Computed values

* Ge8SiC (Imm2): DFT (PBE) density of states within about 0.2 eV of the Fermi level 0.105 states/eV per atom
* GaAlAsSb (I212121): DFT-LDA lowest optical phonon at the zone centre (negative if imaginary) 69.83 cm⁻¹
* rutile iridium(IV) oxide: vdW-DF-C09 density of states within about 0.2 eV of the Fermi level 0.473 states/eV per atom
* HfTiSi2O8 (I-4m2), (001) in-plane biaxial strain of -1.2%: HSEsol theoretical smallest direct gap 4.306 eV
* Ba2ZnOsO6 (Fm-3m), 3 GPa: HSE03 largest spin moment on one atom 0.933 μB
* GeBiSb3Te7 (P3m1): rev-vdW-DF2 formation energy -0.15 eV/atom
* cubic perovskite lanthanum aluminium oxide, (111) in-plane biaxial strain of -1%: GW (G0W0 from PBEsol) theoretical band gap 4.80 eV; vs expt.: unstrained LaAlO3 (perovskite, R-3c): band gap = 5.6 eV
* CsRbOs4O12 (I-4m2), -2% biaxial strain in the (001) plane: DFT (PBEsol) lattice constant a 7.014 Å, lattice constant c 10.27 Å, density 7.702 g/cm³, mean distance to the nearest neighbour 2.012 Å, shortest distance from O to its first shell of neighbours 1.854 Å, strain normal to the (001) plane 1.565 %
* Ge3CO8 (C2): DFT (PBEsol) density 4.034 g/cm³, mean distance to the nearest neighbour 1.605 Å, lattice constant a 6.548 Å, lattice constant b 6.530 Å, lattice constant c 6.891 Å, β of the conventional cell 90.68 °
* InAl2GaAs3Sb (P1), P1 order with 58% unlike pairs: r2SCAN meta-GGA hole mass (harmonic mean over directions) 0.166 m_e, energy relative to the Cm order with 54% unlike pairs 0.591 meV/atom
* MgScS2I (I-4m2), on the lattice of MgScSe2I: PET-MAD-S 1.6 (machine-learned potential) (remark: without LO-TO splitting) highest zone-center phonon frequency 301 cm-1
* In2Al3P2As3 (R3m), 2 GPa: MACE-MPA-0+D3(BJ) (machine-learned potential) volume 23.1 Å³/atom